First-principles data

bismuth cobaltite (Cc); r²SCAN+U; theoretical smallest direct band-gap energy Eg,dir 1.50 eV
SmAl3(BO3)4 (R32); HSE06 (remark: 4f levels left out); theoretical smallest direct band-gap energy Eg,dir 7.32 eV
ThLaN₂Br (P3m1); HSE06; theoretical smallest direct band-gap energy Eg,dir 2.52 eV
PdAgCs₂Cl₅ (P4/mmm); HSE06; theoretical smallest direct band-gap energy Eg,dir 2.35 eV
Zr₂In₇Se₆Cl₉ (P6̄); HSE06+D3; theoretical smallest direct band-gap energy Eg,dir 2.36 eV; density 4.24 g/cm^3; signed distance to the hull of all other phases (positive above) 37 meV atom⁻¹
GeAsSe (C2/m); r²SCAN+rVV10; theoretical smallest direct band-gap energy Eg,dir 1.03 eV
sodium pyrosulfate (P1̄); HSE06; theoretical smallest direct band-gap energy Eg,dir 7.50 eV
AlInCs₂Cl₆ (Fm3̄m); HSE06; theoretical smallest direct band-gap energy Eg,dir 3.98 eV
rocksalt lead polonide; HSE06; theoretical smallest direct band-gap energy Eg,dir 0.65 eV
SiSeS (I2₁2₁2₁); HSE06; theoretical smallest direct band-gap energy Eg,dir 3.53 eV
cesium tetrabromozincate (Pnma); HSE06; theoretical smallest direct band-gap energy Eg,dir 5.16 eV
BaRbAs (F4̄3m); HSE06; theoretical smallest direct band-gap energy Eg,dir 1.83 eV
SnAg₂TeI₂ (R3m); HSE06; theoretical smallest direct band-gap energy Eg,dir 1.61 eV
AlGaLi₂O₄ (P2₁); HSE06; theoretical smallest direct band-gap energy Eg,dir 5.99 eV
ReVO₆ (R3); HSE06; theoretical smallest direct band-gap energy Eg,dir 3.45 eV
BiScO4 (P2/c); HSE06; theoretical smallest direct band-gap energy Eg,dir 2.61 eV
Na₂SrC₂O₆ (R3̄); HSE06; theoretical smallest direct band-gap energy Eg,dir 6.56 eV
calcium lanthanum sulfide (I4̄2d); HSE06; theoretical smallest direct band-gap energy Eg,dir 3.10 eV [experiment: CaLa2S4 (Th3P4 type, I-43d): band gap 2.7 eV (powder)]
MoCu₂Se₄ (I4̄2m); HSE06; theoretical smallest direct band-gap energy Eg,dir 1.92 eV
PdCdBi₂O₆ (R3); HSE06; theoretical smallest direct band-gap energy Eg,dir 1.71 eV
Cs₄Te₂Se₃S (P1); r²SCAN+rVV10; theoretical smallest direct band-gap energy Eg,dir 1.22 eV
Ag3Co(CN)6 (P-31m); r²SCAN; theoretical smallest direct band-gap energy Eg,dir 3.66 eV
MgLiH₃ (R3c); HSE06; theoretical smallest direct band-gap energy Eg,dir 5.46 eV
TlMnF₄·H₂O (C2/c); r²SCAN+U; theoretical smallest direct band-gap energy Eg,dir 1.94 eV